HSE06 gives Ni2InSn3 [P42/mcm] a density of states within about 0.4 eV of the Fermi energy of 0.272 states/eV per atom.

PET-MAD-S 1.6 (machine-learned potential) predicts that the neutral Al vacancy (V_Al) (5-fold site) in Sr₃Al₁₁ [Immm, #71] (42-atom supercell, Al-rich conditions) has a ΔEf of 0.91 eV.

PBEsol predicts that a (100) film of CaCo2P2 (about 8 Å thick (on the ordered crystal's own axes), with Mg for the outermost Ca) has a mean nearest-neighbour (NN) spacing of 2.302 angstrom, a thickness excluding van der Waals radii of 6.035 angstrom and a nearest-neighbor distance between a substituted site and the rest of the film of 2.724 angstrom.

r²SCAN gives In replacing Pd (In_Pd) (next to 3 Ga and 6 La) in LaPdGa [P6̄2m, #189] (with 16.7% indium) a unit-cell edge length a of 7.310 angstrom, a c of 4.345 angstrom, a mean distance between the dopant and its 9 nearest neighbours of 3.124 angstrom and a relative change in volume per atom of 2.949 %.